Simulation summary

## TaCl3 (C2/m)
r²SCAN0 results
lattice constant a: 6.193 Å
lattice constant b: 9.841 Å
lattice parameter c: 6.646 Å
interaxial angle β: 105.65 °